tetragonal Cl4 F2 K1 Rb1 (space group P4/mmm) was studied in HSE06, where its mixing enthalpy with respect to P4/mmm RbCl₂F and P4/mmm KCl₂F equals 4.201 meV atom⁻¹.